Calculated properties

* In₈Ag₂As₇Te₃ (Cm): r2SCAN formation energy -0.33 eV per atom
* Ti2Au3C (P-3m1): r2SCAN formation energy -0.55 eV per atom
* Al₅Ti₆Ca₇ (P4̄m2): r2SCAN formation energy -0.20 eV per atom
* Ta₃Y₂Ge₄ (P4₁2₁2): r2SCAN formation energy -0.71 eV per atom
* Al₃Co₂YSi₂O₁₂ (I4₁/acd): r2SCAN+U formation energy -2.97 eV per atom
* La₁₂OCl₃₄ (Pm): r2SCAN formation energy -2.81 eV per atom
* Si₄O₇Te (P3̄): r2SCAN formation energy -2.60 eV per atom
* ScTi4N4 (C2/m): r2SCAN formation energy -1.84 eV per atom
* C4H4O4N4 (Pna21): r2SCAN+rVV10 formation energy -0.09 eV per atom
* Rh₅Y (P6/mmm): r2SCAN formation energy -0.32 eV per atom
* Tl2HfO3 (P21/m): r2SCAN formation energy -2.18 eV per atom
* GaCsSe₂-mC64 (C2/c): r2SCAN+rVV10 formation energy -1.18 eV per atom
* GaCd₃Mg₅Se₉ (P1): HSEsol formation energy -1.04 eV per atom
* BeSiAs₂ (P4̄m2): r2SCAN+rVV10 formation energy -0.29 eV per atom
* Hf₂Sc₄C₅ (C2/m): PBEsol formation energy -0.65 eV per atom
* W₁₅Li₁₃N₂₈ (C2/m): r2SCAN formation energy -0.76 eV per atom
* Cu₃PSe₄ (copper selenophosphate) (P4̄3m): r2SCAN+rVV10 formation energy -0.16 eV per atom
* Cu₄BiAg₂O₈ (I4/mmm): r2SCAN formation energy -0.62 eV per atom
* GaGe₃₁ (I4̄3m), nonmagnetic calculation: r2SCAN formation energy 0.00 eV per atom
* TaHfN₃ (R3c): r2SCAN formation energy -1.51 eV per atom
* AuSi₇P₁₆O₅₆ (P1̄): r2SCAN formation energy -2.36 eV per atom
* Ba3BeO3(O2) (P21/m): r2SCAN formation energy -2.55 eV per atom
* Pt₅Ba₆Te₁₁ (C2/m): r2SCAN formation energy -1.27 eV per atom
* Cu₆P₂Se₅S₃ (Pm): r2SCAN formation energy -0.27 eV per atom